| Formula | Space group | Case | Theory | Remark | Result | experiment |
|---|---|---|---|---|---|---|
| Ga3Al2P2Sb3 | Cm | - | PET-OMat-S (machine-learned potential) | - | V/N 25.9 Å³ per atom | - |
| FePt3 | P4/mmm | Sn_Fe, 1/8 substitution | DFT-PBEsol | - | density of states within about 0.4 eV of the Fermi energy 0.885 states/eV per atom; spin polarization near E_F -3.82 %; cell spin magnetic moment 4.683 μ_B; max. atomic spin moment m_s 3.327 μ_B | - |
| TlAu3O6 | C2/m | two-dimensional structure, 2 ML | DFT (LDA) | - | EA 5.44 eV | - |
| ScHf4N4 | I4/m | - | OFR2 | - | density of states within about 0.2 eV of the Fermi energy 0.339 states/eV per atom | - |
| MnB | Cmcm | - | DFT-HSE06 | doubtful: it includes the strain energy of another functional's geometry | ΔE_f -0.07 eV atom⁻¹ | MnB (orthorhombic, Pnma): formation enthalpy -75.3 kJ/mol (298.15 K) |
| VTeSe4 | C2/m | two-dimensional structure, 2 ML | rVV10 | - | cleavage energy E_cl 0.42 J m⁻² | - |
| LaTaN2O | Pmc21 | Si_N (6-fold site), 1/16 substitution | DFT-PBEsol | - | calculated largest energy gap near the Fermi level 0.219 eV; calculated gap between the highest occupied and lowest unoccupied levels 0.219 eV | undoped LaTaN2O (perovskite): optical gap 2.0 eV (powder, 298 K, diffuse reflectance onset) |
| CaHI | - | Sr_Ca in a sheet, with 25% strontium | MGGAC | - | EA 2.43 eV | - |